First-principles data

We ran HSE06 on BiCuHgOSe2 (space group P21/m) and found that its calculated band gap is 0.4 eV.